Calculated properties

According to r2SCAN+rVV10, LaMnBi (P2_1/m, No. 11) has a formation energy of -0.54 eV per atom. According to r2SCAN, CrFeGe (I4/mmm) has a formation energy of -0.03 eV per atom. At the r2SCAN level, AgAlGe2As4 (I-4, No. 82) shows a formation energy of -0.13 eV per atom. At the r2SCAN level, Hf5B2 (P-6m2, No. 187) shows a formation energy of -0.44 eV per atom. At the r2SCAN level, YPt7Al4 (I4/mmm) shows a formation energy of -1.08 eV per atom. According to r2SCAN, Sc2HfO5 (P-1, No. 2) (spin polarization neglected) has a formation energy of -3.70 eV per atom. According to r2SCAN+rVV10, CuPtMo2S6 (R-3m, No. 166) has a formation energy of -0.52 eV per atom. According to r2SCAN, La2ScAlO6 (P21/c) has a formation energy of -3.71 eV per atom. According to HSE06+D3, HfSbSiSe6 (P-1) has a formation energy of -0.71 eV per atom. At the r2SCAN level, Cu2MoO6 (C2) shows a formation energy of -1.20 eV per atom. At the r2SCAN level, Sc4Fe2NiBe (R-3m, No. 166) shows a formation energy of -0.13 eV per atom. According to r2SCAN, NaAlTe2 (P3_121, No. 152) has a formation energy of -0.78 eV per atom. At the r2SCAN level, Pd3Se2 (R32, No. 155) shows a formation energy of -0.31 eV per atom. As measured, BaTe (Fm-3m) has a formation enthalpy of -269.6 kJ/mol, or -1.397 eV/atom. At the r2SCAN+rVV10 level, BaTe (Cmcm, No. 63) shows a formation energy of -2.01 eV per atom. At the r2SCAN+rVV10 level, PbSn6GeS8 (Pm, No. 6) shows a formation energy of -0.51 eV per atom. At the r2SCAN level, PdSnGe (Pmn2_1, No. 31) shows a formation energy of -0.21 eV per atom. According to r2SCAN+rVV10, Pd5Te4 (P2_1/c, No. 14) has a formation energy of -0.26 eV per atom. According to r2SCAN, ZnInHfN3 (Pm, No. 6) has a formation energy of -0.75 eV per atom. When Cu2O(SO4) (C2/m) is measured, the formation enthalpy is -223.8 kcal/mol (single crystal, 298 K). According to HSE06, Cu2O(SO4) (Fddd, No. 70) has a formation energy of -1.05 eV per atom. According to r2SCAN+rVV10, SrSnN2 (R-3m, No. 166) has a formation energy of -0.51 eV per atom. At the r2SCAN level, YNi2C2 (Cmcm, No. 63) shows a formation energy of -0.27 eV per atom. At the r2SCAN+U level, LaCoInO5 (Pnma, No. 62) shows a formation energy of -2.03 eV per atom. At the r2SCAN level, Ti6IrCu (Pmna) shows a formation energy of -0.34 eV per atom. According to r2SCAN, Mo2TcNi3Si3 (Pnma, No. 62) has a formation energy of -0.47 eV per atom.